1. PtTe2 (space group P-3m1), orbitals: Pt Te: r²SCAN+D4 proportion of platinum d states at the conduction-band edge of an isolated monolayer 27 %, proportion of tellurium s states at the bottom of the conduction band of a free-standing single layer 2 %, Te p-projected share of the lowest unoccupied states of the isolated monolayer 66 %